CeCuHf2N4 (Cmcm) by DFT (PBEsol) → near-Fermi-level density of states (DOS, window half-width ≈ 0.4 eV) 0.920 states/eV per atom, DOS spin polarization near E_F 38.15 %, largest single-site spin moment (m_max) 0.354 Bohr magnetons
Ni2PtAl3 (P3m1) by DFT (PBEsol) → near-Fermi-level density of states (DOS, window half-width ≈ 0.2 eV) 0.500 states/eV per atom, Voigt–Reuss–Hill shear modulus 64.86 GPa, Hill-averaged Young's modulus 170.8 GPa, elastic stiffness constant C11 229.7 GPa, elastic stiffness constant C12 124.1 GPa, elastic stiffness constant C13 91.54 GPa
Au8Zn2Tl (C2/m, #12) by hybrid DFT (HSE06) → computed energy gap 0.0 eV
HfNiGe2 (Pmn2_1, #31), -3% (100) biaxial strain by DFT (r2SCAN) → near-Fermi-level density of states (DOS, window half-width ≈ 0.2 eV) 0.368 states/eV per atom, strain-induced change in total energy 18.03 meV per atom, average in-plane stress (tensile positive) -5.830 GPa
Hg4Zn3Te7 (R3m, #160), R3m ordering, 29% unlike pairs by hybrid DFT (HSE06) → computed energy gap 0.5 eV
C8H2I4O4 (C2/m) by r²SCAN+D3(BJ) → average volume per atom 20 Å^3/atom
Fe3Co4Mn3 (P3m1, #156), lattice fixed to that of Fe3Co4Pd3 by DFT (r2SCAN) → mean distance to the closest neighbouring atom 2.540 angstrom, avg. NN distance at the Mn site (12 neighbors) 2.631 angstrom
Ca2ScAgS4 (P2/m, #10), ε_[100] = +1.2%, uniaxial by DFT (PBEsol) (remark: doubtful) → conduction-band effective mass 0.54 m₀
ordered Rb0.25K1.75O (Imm2, #44) by hybrid DFT (HSE06) → computed energy gap 1.8 eV
Na2UF8 (I4/mmm) by LAK (remark: doubtful: it includes the strain energy of another functional's geometry) → E_f -3.5 eV per atom
HfTi2W2N5 (R3m, #160) by DFT (r2SCAN) → near-Fermi-level density of states (DOS, window half-width ≈ 0.2 eV) 0.467 states/eV per atom
LaTeSe2O (P4/nmm, #129), +2.25% (001) biaxial strain by MACE-MPA-0 (machine-learned potential) → strain-induced change in total energy 10.30 meV per atom, average in-plane stress (tensile positive) 2.971 GPa
LiCdSeH (R-3m, #166) by PET-OMat-S (machine-learned potential) → average volume per atom 19 Å^3/atom
PdAuSb4 (P4/mmm) by MS-B86bl → near-Fermi-level density of states (DOS, window half-width ≈ 0.2 eV) 0.342 states/eV per atom
Rh3Ag2 (R-3m, #166) by DFT (r2SCAN) → E_f 0.1 eV per atom
VIrCoGe (P4mm) by DFT (PBEsol) (remark: without LO-TO splitting) → highest-frequency Γ mode without LO–TO splitting 288 cm-1
Sr3Ga2Se6 (I4/mmm, #139) by LAK → near-Fermi-level density of states (DOS, window half-width ≈ 0.4 eV) 0.178 states/eV per atom
PtPd2Al (P4/mmm, #123), lattice fixed to that of PtPd2In by DFT (PBEsol) → bulk elastic modulus 127 GPa
LiLaPt2Al2 (P-3m1, #164) by SCAN+rVV10 → average volume per atom 18 Å^3/atom
Ti4RuCo4Ni (P4/mmm) by DFT (LDA) (remark: doubtful: it includes the strain energy of another functional's geometry) → E_f -0.4 eV per atom
Au8InSn2 (C2/m) by DFT (r2SCAN) → near-Fermi-level density of states (DOS, window half-width ≈ 0.4 eV) 0.314 states/eV per atom
HfZr2CoNi2Al3 (Amm2), -2% biaxial strain in the (001) plane by DFT (r2SCAN) → unit-cell edge length a 3.441 angstrom, lattice constant b 11.52 angstrom, c-axis lattice parameter 6.961 angstrom, density 7.440 g/cm³, mean distance to the closest neighbouring atom 2.532 angstrom, minimum distance from Al to its nearest neighbors 2.396 angstrom
Ca5TaSb3O15 (P3m1, #156) by DFT (PBEsol) → hole conductivity effective mass (directional harmonic mean) 1.585 m₀
Zr6VSb2 (P-62m, #189) by r²SCAN+rVV10 → near-Fermi-level density of states (DOS, window half-width ≈ 0.2 eV) 0.765 states/eV per atom